First-principles data

When monoclinic Bi2SeSI2 (Pm, No. 6) is calculated with r2SCAN+rVV10, the electron mass (along b) is 0.20 m_e, the electron mass (at 10° from c) is 0.25 m_e and the electron mass (at 10° from the normal to the bc plane) is 1.3 m_e.